DFT-HSE06 predicts that Zn2Si2P3As (space group C2) has a calculated lowest direct band-gap energy E_dir of 1.916 eV and a hole effective mass mh* harmonically averaged over directions of 0.273 m0.

DFT (LDA) gives SrPbMo2O8 (space group I-4) (uniaxial [001] strain of +0.8%) a calculated lowest direct band-gap energy E_dir of 3.481 eV.

mBJ predicts that Pb3SnS2Se2 (space group Pmm2) has a calculated lowest direct band-gap energy E_dir of 0.563 eV.

DFT-PBEsol predicts that Sc4C3 (space group I-43d) has a calculated lowest direct band-gap energy E_dir of 0.179 eV.

DFT (LDA) gives ordered WS0.75Se1.25 (space group Pm) (-0.8% equibiaxial strain in (001)) a calculated lowest direct band-gap energy E_dir of 1.205 eV.

DFT-HSE06 gives Si2H7NS (space group Cc) (+0.75% equibiaxial strain in (001)) a calculated lowest direct band-gap energy E_dir of 4.062 eV.

DFT-HSE06 predicts that Sn4SiCGe4 (space group P1) (at 2 gigapascals) has a calculated lowest direct band-gap energy E_dir of 0.646 eV.

DSH predicts that C4Br4S3 (space group P-1) has a calculated lowest direct band-gap energy E_dir of 4.077 eV.

DFT-HSE06 predicts that MgLaYO4 (space group Aem2) has a calculated lowest direct band-gap energy E_dir of 5.420 eV.

DFT-r2SCAN gives C6H6TlIO2 (space group P-1) (fixed C6H6AlIO2 cell) a calculated lowest direct band-gap energy E_dir of 3.091 eV.

DFT-HSE06 gives TiSnTe4 (space group Cmc2_1) a calculated lowest direct band-gap energy E_dir of 0.683 eV.

DFT-HSE06 gives alpha-SrSiO3 (space group C2/c) (-1.5% equibiaxial strain in (010)) a calculated lowest direct band-gap energy E_dir of 6.540 eV.

DFT (LDA) predicts that rhombohedral KNbO3 (space group R3m) (-3% biaxial strain in the (11-20) plane) has a calculated lowest direct band-gap energy E_dir of 2.695 eV.

rev-vdW-DF2 gives AuCl3 (space group P2_1/c) (-0.5% equibiaxial strain in (001)) a calculated lowest direct band-gap energy E_dir of 1.112 eV.

WC predicts that SrSc2ZrO6 (space group P4/mmm) has a calculated lowest direct band-gap energy E_dir of 1.417 eV.

HSE12 predicts that ordered WS0.5Se1.5 (space group P3m1) has a calculated lowest direct band-gap energy E_dir of 1.815 eV.